With MS0, we obtain for Cl substituting for O in BaCu2O4 (I41/a) (1 in 16) a theoretical occupied-unoccupied gap of 0.355 eV.
With v2-sregTM, we obtain for Cl substituting for Te (site 2 of 2) in In4Te2SeS (R3m) (1 in 8) a theoretical occupied-unoccupied gap of 0.000 eV.
With DFT (LDA), we obtain for a neutral phosphorus vacancy (V_P) (site 5 of 5) in In₄Ga₂P₅As (Pm) (supercell of 24 atoms) a theoretical occupied-unoccupied gap of 0.000 eV.
With vdW-DF3-opt1, we obtain for In₇P₂Sb₅ (P1) a theoretical occupied-unoccupied gap of 0.000 eV.